At the RPBE level, F at an interstitial site adjacent to the vacancy (F_i–V_Al) in Al (space group Fm-3m) (remark: not checked against measurements) shows a formation energy above that of the most favorable F site of 0.00 eV.